- Y₂RhSn₂ (C2/m): DFT (r2SCAN) (remark: metallic, and in good metals electrons carry most of the heat) bulk modulus divided by modulus of rigidity 2.08, longitudinal sound velocity 4.47 km s⁻¹, shear wave velocity 2.42 km s⁻¹, average sound speed v_avg 2.70 km s⁻¹, characteristic Debye temperature Θ 279 K, κ_min 0.62 W/mK
- Rb₃AuTe₂ (R-3c): r²SCAN+rVV10 heat of formation -0.98 eV/atom
- BiMnFeCmO₆ (P2₁): r²SCAN+U heat of formation -2.15 eV/atom
- La2Pt3InSi4 (P-4m2): DFT (r2SCAN) heat of formation -1.03 eV/atom
- LaYCuSi3 (Fmmm): DFT (r2SCAN) L* value 74, a* value 8, CIELAB b* 3, chroma in the CIE L*a*b* colour space 9
- HfNb₂AlC₂ (P6₃/mmc): DFT (r2SCAN) main component V_zz of the EFG tensor at Hf 1.24 ×10²¹ V/m², Hf quadrupolar asymmetry parameter η_Q 0.00, magnitude of the Hf quadrupole coupling constant 101 MHz, highest Hf NQR frequency 21.7 MHz, main component V_zz of the EFG tensor at Nb 3.45 ×10²¹ V/m², Nb quadrupolar asymmetry parameter η_Q 0.00
- ordered Ba₀.₅Sr₀.₅ZnGa (P-3m1): DFT (r2SCAN) average atomic basin volume of barium from Bader analysis 29.8 Å^3, average atomic basin volume of strontium from Bader analysis 20.1 Å^3, average atomic basin volume of zinc from Bader analysis 24.9 Å^3, average atomic basin volume of gallium from Bader analysis 30.4 Å^3
- Ag₂Au₈Si (Imm2): DFT (r2SCAN) reflectance at 450 nm 54 %, reflectance at 550 nm 70 %, reflectance at 633 nm 77 %, reflectance at 650 nm 78 %
- LaY₂Ag₆ (P6/mmm): DFT (r2SCAN) modulus of rigidity 18.3 GPa, Young's modulus E 50.3 GPa, ν 0.38, density ρ 7.79 g/cc, incompressibility K 61.2 GPa, A^U 0.56
- Rb₄Sm₃BiSe₈ (R-3m): r²SCAN+rVV10 electron effective mass m_n* (density of states) 1.1 m_0, effective density of states in the conduction band at 300 K 2.8e+19 cm⁻³, E_CB2 − E_CB1 0.00 eV, effective mass of a hole (m*_h) 1.4 m_0, hole DOS mass m_dh 4.9 m_0, effective density of states in the valence band at 300 K 2.7e+20 cm⁻³
- RhCu5Al6 (Cmmm): DFT (r2SCAN) calculated energy gap 0.00 eV
- Pd7Au (Fm-3m): DFT (r2SCAN) Drude plasma frequency 6.13 eV, Fermi-surface rms average of v_F 4.21 ×10⁵ m/s, interconnect figure of merit ρλ 6.94 ×10⁻¹⁶ Ω m², transport spin polarization -5 %